single Au adatom at a type-A step edge (square microfacet) of Re(0001) by r2SCAN+rVV10 -> closest Re contact distance at the base of the step 2.73 angstrom, atoms-in-molecules (Bader) charge at the step foot -0.47 e, unsigned Hirshfeld atomic spin moment at the foot of the step 0.00 μ_B
monoclinic zirconia in P2_1/c, No. 14, C(O)-Cl(O) pair, charge -2, spin 1/2, on the O site with 4 Zr at a mean 2.21 Å and the O site with 3 Zr at a mean 2.09 Å, about C1 symmetry, nucleus: Zr with 7 O at 2.02 to 2.31 Å, 3.27 Å from the atom with the most spin by r2SCAN on HSE06 geometries -> Voronoi atomic spin population ρ 0.021 electrons